r2SCAN predicts that Li2CdCl4 (I-42m, tetragonal) (spin-restricted) has a mean atomic volume of 24.7 Å³/atom. PBE predicts that SrCe4Rh5 (Cmcm, orthorhombic) has a mean atomic volume of 23.0 Å³/atom.